Crystal, Symmetry, Functional, E_form [eV/atom]
Y2NiSi, P21/m, r2SCAN, -0.67
InNiKF6, P-31c, r2SCAN+U, -2.72